Calculated properties

| Crystal | Symmetry | System | Functional | Remark | Result |
|---|---|---|---|---|---|
| amorphous In-Ga-Zn oxide (In:Ga:Zn = 3:2:1) | - | In atom (bonded to 6 O; 2.67 Å from the defect) at interstitial H (charge +1; as a hydroxyl; nearest metals Zn at 2.3 Å, In at 2.4 Å, In at 2.6 Å, In at 2.7 Å and In at 3.5 Å) | HSE06 on r²SCAN geometries | such values missed their lab check, which had only other elements; a learned potential made the glass | ¹¹⁵In quadrupolar coupling constant C_Q 178 MHz |
| Ge-doped InGaZnO4 (R3m, 4% of Zn sites, 4.9×10²⁰ cm⁻³) | - | crystal with separate Ga and Zn layers, neutral dopants in a periodic supercell, undoped r2SCAN lattice parameters, without SOC | TASK on r²SCAN geometries | not checked against measurements | Fermi level position above the CBM (pristine host, same electron density, compensating jellium) 1.061 eV |
| aqueous-phase HF attack cleaving the Hf–N linkage of the Hf(OH)3-NH2 cluster representing an oxidized hafnium nitride surface | - | microsolvated by 3 extra waters, 1 mol/L etchant, metal binds the entering ligand first | ωB97M-V/SMD//B3LYP-D4 | this method missed its lab check; the metal has fewer neighbors than in many solids, so may react far more easily than its film; the metal may hold too few waters; ωB97M-V's barriers on metals are below measured ones | contribution of the gas-phase electronic energy to Δ‡G at T = 25 °C 49.5 kJ mol⁻¹; continuum solvation term of the activation Gibbs energy ΔG‡ at 25 °C -8.8 kJ mol⁻¹; zero-point energy contribution to the Gibbs free energy of activation at 25 °C 4.8 kJ mol⁻¹; thermal enthalpy contribution to the Gibbs free energy of activation at 25 °C -3.8 kJ mol⁻¹; activation entropy term −TΔS‡ at 25 °C 8.8 kJ mol⁻¹ |
| beta-Si3N4 | P63/m | Si on N's site next to interstitial H, on the N site with 3 Si neighbours at a mean 1.74 Å, net spin 1 μB at charge -1 and 0 μB at charge -2, in a metastable form at charge -1 | r2SCAN meta-GGA | one charge is never the lowest (negative U); the pair isn't bound at some charges; such energies were too low in their lab check | vertical transition energy for radiative electron capture, initial charge state -1 0.79 eV; vertical optical ionization energy, electron to the conduction band, initial charge state -2 3.20 eV; vertical PL energy, valence band hole captured by the defect at q = -2 1.79 eV; Franck-Condon photoionization energy for hole release from charge -1 4.19 eV |
| perovskite-structured GdScO3 | - | (110) film, +2% biaxial epitaxial strain, Pnma | r²SCAN+rVV10 | not checked against measurements | energy of the strained cell relative to the stress-free cell 14.1 meV per formula unit; mean in-plane stress σ_∥ (tension positive) 1.7 GPa |
| gaseous NiF(OH) | - | name: fluoro(hydroxo)nickel | binary-encounter-Bethe (BEB) theory on G0W0 levels//ωB97X-D3(BJ) | not checked against measurements | 12 eV total electron ionisation (EI) cross-section 0.00432 Å²; 15 eV total electron ionisation (EI) cross-section 0.434 Å²; 20 eV total electron ionisation (EI) cross-section 1.58 Å²; 30 eV total electron ionisation (EI) cross-section 3.39 Å²; 50 eV total electron ionisation (EI) cross-section 5.31 Å²; 70 eV total electron ionisation (EI) cross-section 6.13 Å² |
| amorphous SiO2 with a surface OH density of 4.1 nm⁻² | - | band of the symmetric C-H stretch of CH2 bonded to C and N (the lower in wavenumber of 2 such; one mode per cell) at the reacting site before the step (O)2Hf(NEtMe)2* + H2O → (O)2Hf(NEtMe)(OH)* + HNEtMe (earlier: Hf(NEtMe)4 binds at O-H and loses NEtMe as HNEtMe, then the grafted group loses NEtMe as HNEtMe to another O-H), slab model with a cell area of 1.5 nm² | rev-vdW-DF2 | one small patch, and a learned potential made the glass | mean bond distance of the stretching bonds 1.112 Å |
| bare Al(111) | - | F atom (bonded to W, and to Al of the surface; one of 3 alike) of intact adsorbed WF6, coverage 0.91 per nm² | PBEsol ΔSCF on r²SCAN+rVV10 geometries | not checked against measurements; partly dissociated, with a bond stretched by over 18%; at best metastable, as a reacted form is lower | F 1s binding energy shift relative to F bonded to W in gas-phase WF6 (work function of the adsorbate-free surface added) -4.06 eV |
| diamond-cubic Ge | Fd-3m | P on Ge's site next to Sb on Ge's site, net spin 1 μB at charge +1 and 0 μB at charge 0 | DD-r²SCAN | one charge is never the lowest (negative U); it has rearranged away from the named sites; the pair isn't bound at some charges; one vibration describes it poorly; from an extrapolated curve; such barriers missed their lab check, and real ones can be far lower | classical barrier for electron capture at charge state +1 (configuration-coordinate diagram) 0.00 eV; E_b (Marcus), electron capture, q = +1 0.01 eV; Marcus barrier for hole capture in charge state 0 0.02 eV |
| 4H-silicon carbide | P63mc | O in an interstitial position adjacent to a Si antisite on the C site, 4H polytype, charge +1, spin 1/2, on the quasi-cubic site of C, about C1 symmetry, nucleus: C with 4 Si at 1.86 to 1.90 Å, 3.08 Å from the atom with the most spin, mean of 2 alike | HSE06 hybrid DFT | this charge is never the stable one | A_iso(¹³C) 12.7 MHz; b(¹³C) (where A∥ = a + 2b) 2.76 MHz; spin-up minus spin-down electron count in the atom's Voronoi cell 0.027 electrons; net s-electron spin within the atom's projector augmented-wave sphere 0.002 electrons; net p-electron spin within the atom's projector augmented-wave sphere 0.014 electrons |
| O3 on the hydroxylated MgO(111) surface (bridging OH, 13.1 per nm²) | - | 1.09 intact molecules per nm² | RPBE-D3//r²SCAN+rVV10 | not checked against measurements; its spin isn't that in which it was relaxed; the gap nearly closes, so it's sensitive to the cell and method | adsorbate binding energy E_b (more negative = stronger binding) -0.77 eV |
| m-hafnium oxide | - | Ta replacing Hf adjacent to Lu replacing Hf, charge -1, spin 1/2, about C1 symmetry, nucleus: Lu with 7 O at 2.15 to 2.35 Å, part of the defect, 3.3 Å from the atom with the most spin | DD-PBE0 on HSE06 geometries | the isotropic part lacks core polarization | A_iso(¹⁷⁵Lu) 13.0 MHz; anisotropic ¹⁷⁵Lu hyperfine constant b (A∥ = a + 2b) 0.70 MHz |
| amorphous oxide of Ga and Zn in the atomic ratio 1:2 | - | O atom (neighbours Ga at 1.81 Å (which has 4 O), Ga at 1.83 Å (4 O), Zn at 2.01 Å (4 O)), pristine, quenched model 3, 1 eV broadening, energies calibrated against the measured ZnO peak | r²SCAN with half a core hole | such values missed their lab check; a learned potential made the glass | O K-edge absorption threshold (taken at a cross-section of 0.25 Mb) 532.84 eV; O K-edge absorption centroid position in the 528–548 eV window 539.14 eV; O K-edge XAS peak position (1st of 2 peaks) 535.9 eV; photon energy of O K-edge absorption peak 2 of 2 538.4 eV |
| SiH2CH3/(CH3)3CN-covered tetragonal MoSi2(112) (Si-terminated, 2.4 (CH3)3CN/nm²) | - | periodic surface cell of 1.65 square nanometres | rev-vdW-DF2 | this method missed its lab check on clean surfaces; the clean surface's cell may differ in width | ΔΔE_ads vs. clean surface (positive = weaker binding) 0.55 eV |
| β-gallium oxide | C2/m | Se replacing O, charge +3, spin 1/2, on the O site with 3 Ga at a mean 1.91 Å, about C1 symmetry, nucleus: Se with 1 O at 1.78 Å and 3 Ga at 2.51 to 2.89 Å, part of the defect and with the most spin | PBEsol on HSE06 geometries | this charge is never the stable one | spin-up minus spin-down electron count in the atom's Voronoi cell 0.500 electrons |
| a single Cl adatom on bare InP(110) | - | - | r²SCAN+rVV10 | - | shortest distance to an In atom at the transition state of the lowest-barrier hop 2.81 Å; height h at the TS of the most favorable hop, above the top atom of the clean surface 0.85 Å; net atomic charge from Bader analysis at the saddle of the easiest hop -0.67 e; absolute Hirshfeld spin moment of the adatom at the saddle point of the easiest hop 0.08 μ_B |
| AlN (aluminum nitride) | - | N self-interstitial adjacent to Ge replacing Al, charge -2, Cs symmetry, local vibrational mode: the 2nd highest of 2 | PBEsol at r²SCAN's lattice | may lie within the host's longitudinal optical band | harmonic wavenumber ν̃ 923 cm^-1 |
| reaction 13 Al(CH3)3(g) + 5/2 [NiCl2]2(g) → Ni5Al3(s) + 10 Al(CH3)2Cl(g) + 19 CH3(g) | - | - | RPBE//rev-vdW-DF2 | this method missed its lab check, putting depositions too far uphill | electronic energy change of the reaction, ΔE 12.70 eV; ΔG_rxn (200 °C, each gas at 1 bar) 3.18 eV; ΔG_rxn (300 °C, each gas at 1 bar) 1.51 eV; ΔG_rxn (400 °C, each gas at 1 bar) -0.13 eV |
| bare GaN(10-10) | - | ordered monolayer of the carboxylic acid C3H6O2 (R-COOH → RCOO* + H*, R = ethyl, H* on a surface anion), 4.06 molecules per nm², 2 per cell | optB88-vdW on rev-vdW-DF2 geometries | not checked against measurements | reaction energy per molecule relative to the uncoated surface and gas-phase molecules (negative = favorable) -3.43 eV |
| InGaZnO4 (IGZO) | P2/m | F in an interstitial position adjacent to F replacing O, ordered cation arrangement, at the O site with 2 Ga and 2 Zn nearest neighbours, mean distance 1.99 Å, net magnetization 2 μB in charge state +2 and 1 μB in charge state +1, metastable structure in charge state +1 | HISS | this method missed its lab check | (2+/+) charge transition level above the VBM 0.64 eV; (2+/+) charge transition level below the CBM 3.41 eV |
| amorphous oxide of Ga and Zn in the atomic ratio 2:1 | - | Ga atom (bonded to 4 O at 1.87 to 1.94 Å), pristine structure from quench run 6 | r2SCAN meta-GGA | such values missed their lab check; a learned potential made the glass | nuclear quadrupole coupling constant C_Q of ⁷¹Ga 29.9 MHz; asymmetry parameter η of the electric field gradient tensor 0.41 |
| bare (110)-oriented niobium surface | - | ordered monolayer of the thiol C6H6S (R-SH → RS* + ½ H2, R = phenyl), 4.34 molecules/nm², 2 per cell | r²SCAN+rVV10 on rev-vdW-DF2 geometries | this kind of calculation missed its lab check; such changes were mostly too negative | WF shift vs. uncoated substrate -1.99 eV |
| zinc blende GaN co-doped with 4.17% Li and 8.33% Ti on the cation sites | - | fully relaxed, single Ga42Ti4Li2N48 SQS | DFT (PBEsol) | the same calculation in HSE06 missed its lab check | calculated band-gap energy (counting any defect levels) 1.34 eV |
| bare m-ZrO2(-111) surface | - | recoil ejection of O from the surface, O on top of the slab, bound to the surface by 2 O-Zr bonds, kicked 50° off the outward normal along a random unobstructed azimuth, 1.33 nm² lateral cell, 0 K | RPBE on r²SCAN geometries | not checked against measurements | rigid dissociation energy for loss of neutral O (no atoms relaxed) 8.94 eV |
| Si (silicon) | - | Si self-interstitial adjacent to substitutional Ge, spin magnetic moments of 0 and 1 μB in charge states +2 and +1, respectively | r2SCAN meta-GGA | one charge is never the lowest (negative U); such barriers missed their lab check, and real ones can be far lower | hole capture barrier E_b (classical, CCD, initial charge state q = +1) 0.00 eV |
| amorphous SiO2 between Ru(0001) electrodes with 1.1 more O per nm² | - | Ru atom (bonded to 1 O at 1.93 Å and 9 Ru at 2.55 to 2.75 Å; bonded to the added O; 4.1 Å into the electrode from the electrode's other outer plane) at interstitial O (3.5 Å into the electrode from the electrode's outer plane) in a stack | PBEsol ΔSCF on r²SCAN geometries | atoms' shifts narrowly missed their lab check; one small model of the interface | E_B(Ru 3d, with defect) − E_B(Ru 3d, same atom without defect) 0.21 eV; Ru 3d binding-energy shift excluding final-state screening, vs. the same atom with no defect 0.24 eV; final-state relaxation contribution to the Ru 3d BE shift vs. the same atom with no defect -0.03 eV |
| a shorted capacitor of polar (Pca21) Hf0.5Zr0.5O2 (001) between W(110) electrodes | - | 8 cation planes thick, ordered alloy, bcc W strained to fit the film, abrupt single-domain model, polarization counted from cubic fluorite, with 1 O removed for each outermost cation at its top interface, polarized away from the top interface | TASK on r²SCAN+rVV10 geometries | not checked against measurements | normal component of the electric field within the film (negative if directed against the polarisation) 3.9 MV/cm |
| Si2Cl6* dissociation to 2 SiCl3* on CoSi(100) (mixed Co/Si termination) with a PF3 coverage of 3.4 nm⁻² | - | periodic surface cell of 1.17 square nanometres | harmonic transition-state theory on rev-vdW-DF2 | this method missed its lab check on clean surfaces' barriers; the barrier may be far too high, as the path may not begin at the reactant's lowest pose; may be too fast, as any rise to the separated fragments isn't counted; further bonds break past the saddle | 200 °C forward rate constant, log10(k/s⁻¹) -7.1; 300 °C forward rate constant, log10(k/s⁻¹) -3.6; 400 °C forward rate constant, log10(k/s⁻¹) -1.2; log10 of the probability of reaction per impinging gas molecule at 300 °C, provided the layer does not block it -13.0 |
| perovskite BaTiO3 with 2 K on the Ba site and 2 Ta on the Ti site in 8 formula units | - | SG Cm, 1 SQS, stress = 0, pseudocubic a ≤ b ≤ c | DFT-LDA | not checked against measurements; the cell is polar, so this may be a frozen ferroelectric's response; includes local shifts around the defects | ionic polarisation (point-charge model, formal valences) 15.8 μC/cm2 |
| the gas-phase ligand exchange MoH(O)2Cl + AlH3 → MoH2(O)2 + AlH2Cl | - | - | r²SCAN-D4//ωB97X-D3(BJ) | not checked against measurements | enthalpy change from reactants to products at 298 K -7.8 kJ mol⁻¹ |
| step in which adsorbed Pt(CH2CHCH2)2 and adsorbed O react to give adsorbed Pt(CH2CHCH2) and adsorbed CH2CH(CH2)O on Pt(111) | - | - | harmonic transition-state theory on optB88-vdW//rev-vdW-DF2 | the same calculation in rev-vdW-DF2 missed its lab check on barriers; a much lower path may exist; only an estimate, as no saddle converged | base-10 logarithm of the per-site forward rate constant in s⁻¹ at 200 °C and unit coverages -8.1; base-10 logarithm of the per-site forward rate constant in s⁻¹ at 300 °C and unit coverages -3.9; base-10 logarithm of the per-site forward rate constant in s⁻¹ at 400 °C and unit coverages -0.9; log10 k_b (s⁻¹ per site, unit coverages) at 300 °C -3.4 |
| ordered Hf0.5Zr0.5O2 | Pc | Hf vacancy defect adjacent to W replacing Hf, polar orthorhombic phase, Hf and Zr in alternate (001) planes, charge -3, spin 1/2, about C1 symmetry, nucleus: O with 1 W at 2.07 Å, 2 Zr at 2.16 to 2.35 Å and 1 Hf at 2.29 Å, 2.07 Å from the atom with the most spin | PBEsol on HSE06 geometries | - | Fermi contact hyperfine coupling a_iso of ¹⁷O 1.79 MHz; ¹⁷O anisotropic hfi parameter (A∥ − a)/2 -4.44 MHz; C_Q(¹⁷O) -1.87 MHz; spin-up minus spin-down electron count in the atom's Voronoi cell 0.042 electrons |